Simulation summary

| Crystal | Space group | Case | Method | Remark | Result |
|---|---|---|---|---|---|
| Co2MgO6Sb | No. 146 | temp. 600 K | r2SCAN+U | - | 100 × F_cubic/F_harmonic at classical thermal displacements 19; Γ_4ph as a percentage of Γ_total for heat-carrying phonons 8; percentage of lattice thermal conductivity from wave-like tunnelling 6 |
| AgLaOS | No. 129 | p-type conduction | HSE06+SOC | - | absolute Seebeck coefficient S(T = 900 K) at doping level N = 1e+18 cm⁻³ 708 μV/K; absolute Seebeck coefficient S(T = 900 K) at doping level N = 1e+19 cm⁻³ 510 μV/K; absolute Seebeck coefficient S(T = 900 K) at doping level N = 1e+20 cm⁻³ 314 μV/K; absolute Seebeck coefficient S(T = 900 K) at doping level N = 1e+21 cm⁻³ 139 μV/K |
| Ba2BiOSbSr2 | No. 107 | - | r2SCAN | - | n (E ⊥ c) 2.908; refractive index nc (E ∥ c) 2.686 |
| half-Heusler AuBiCa | - | p-type conduction | HSE06+SOC | - | absolute Seebeck coefficient S(T = 300 K) at doping level N = 1e+18 cm⁻³ -41 μV/K; absolute Seebeck coefficient S(T = 300 K) at doping level N = 1e+19 cm⁻³ -42 μV/K; absolute Seebeck coefficient S(T = 300 K) at doping level N = 1e+20 cm⁻³ -44 μV/K; absolute Seebeck coefficient S(T = 300 K) at doping level N = 1e+21 cm⁻³ 11 μV/K |
| GeRb2S3 | No. 12 | p-type conduction | r2SCAN+SOC | - | max. power factor/τ (T = 300 K) 6.9 ×10¹⁰ W/(m K² s); max. power factor/τ (T = 600 K) 10 ×10¹⁰ W/(m K² s); max. power factor/τ (T = 900 K) 12 ×10¹⁰ W/(m K² s) |
| BeH2O2 | No. 19 | - | r2SCAN | - | maximum longitudinal piezoelectric modulus e 0.41 C/m2; largest longitudinal piezoelectric charge coefficient 4.6 pC/N; highest shear-mode piezoelectric charge coefficient 13.2 pC/N; hydrostatic d coefficient magnitude 0.0 pC/N; effective g33 along the optimum direction 105 mV m/N; largest squared thickness coupling factor 3.1 % |
| cadmium zinc sulfide (CdZn2S3) | No. 9 | - | r2SCAN | without LO-TO splitting | highest Γ-point phonon frequency 328 cm⁻¹ |
| GeInO6Ta | No. 163 | electrons as charge carriers | HSE06+SOC | - | absolute Seebeck coefficient S(T = 600 K) at doping level N = 1e+18 cm⁻³ -478 μV/K; absolute Seebeck coefficient S(T = 600 K) at doping level N = 1e+19 cm⁻³ -284 μV/K; absolute Seebeck coefficient S(T = 600 K) at doping level N = 1e+20 cm⁻³ -132 μV/K; absolute Seebeck coefficient S(T = 600 K) at doping level N = 1e+21 cm⁻³ -89 μV/K |
| BaCoO6Se2 | No. 62 | - | r2SCAN+U | - | rms displacement u_rms of Se along [100] at T = 298 K 0.087 angstrom; √⟨u_b²⟩ of Se at 298 K 0.084 angstrom; u_rms of Se along c at 298 K 0.094 angstrom; rms displacement u_rms of O along [100] at T = 298 K 0.110 angstrom; √⟨u_b²⟩ of O at 298 K 0.117 angstrom; u_rms of O along c at 298 K 0.122 angstrom |
| FeCrF6 | R-3 | - | r2SCAN+U | - | per-axis rms displacement of Fe atoms from equilibrium at 298 K 0.071 angstrom; per-axis rms displacement of Cr atoms from equilibrium at 298 K 0.068 angstrom; per-axis rms displacement of F atoms from equilibrium at 298 K 0.100 angstrom |
| BiSbSe3 | No. 62 | - | r2SCAN and r2SCAN+rVV10 | - | ion-clamped dielectric constant 13.7; ionic permittivity 32.8; optical index n 3.71; birefringence Δn 0.753; sub-bandgap reflectance 0.331; clamped-ion polarisability 28.7 Å³ per formula unit |
| Ag3Sn2Si3P6 | I-43m | - | r2SCAN | - | F_vib(50 K) 43 meV atom⁻¹; F_vib(100 K) 40 meV atom⁻¹; F_vib(200 K) 23 meV atom⁻¹; F_vib(298 K) -3 meV atom⁻¹; F_vib(600 K) -122 meV atom⁻¹; F_vib(1000 K) -339 meV atom⁻¹ |